{"compound": "K5Sr2Bi3", "space_group": "I4/mmm", "system": "(100) face, 11.5 Å thick", "method": "PBEsol", "average nearest-neighbor distance ⟨d_NN⟩ [Å]": 3.478, "film thickness (nucleus to nucleus) [Å]": 9.009, "shortest interatomic contact [Å]": 3.312}
{"compound": "HfSn3S8", "space_group": "R-3m", "system": "Sb substitutional on S (SbS) (next to 3 Sn), 1/32 substitution", "method": "PBE", "theoretical energy of the lowest unoccupied state relative to the highest occupied state [eV]": 0.093}
{"compound": "CdSiCTe", "space_group": "P3m1", "system": "(11-20) face, 3.9 Å thick", "method": "PBEsol", "electron affinity χ [eV]": 3.8}
{"compound": "NiAs-type ZrTe", "system": "(11-20) face, 5.6 Å thick", "method": "PBE", "average nearest-neighbor distance ⟨d_NN⟩ [Å]": 2.847, "film thickness (nucleus to nucleus) [Å]": 4.218, "shortest interatomic contact [Å]": 2.776}
{"compound": "α-Ga2O3", "system": "(0001) face, 6.8 Å thick", "experiment": "Ga2O3 (C2/m): electron affinity = 4 eV (approximate)", "method": "LDA", "electron affinity χ [eV]": 4.6}
{"compound": "BiInSe3", "system": "neutral In on the Bi site (InBi) in a sheet, calculated in a cell of 35 atoms", "method": "PBEsol", "geometric thickness (center to center of the outermost atoms) [Å]": 6.648, "average outward movement of the atoms coordinating the defect site [Å]": -0.140, "max. displacement of host atoms [Å]": 0.143}
{"compound": "CoNiCu", "space_group": "P3m1", "method": "PET-OMat-S (machine-learned potential)", "elastic constant C44 [GPa]": 62.55}
{"compound": "Sr2ZrRuO6", "space_group": "I4/m", "method": "r2SCAN", "remark": "doubtful: it includes the strain energy of another functional's geometry", "formation enthalpy [eV/atom]": -2.8}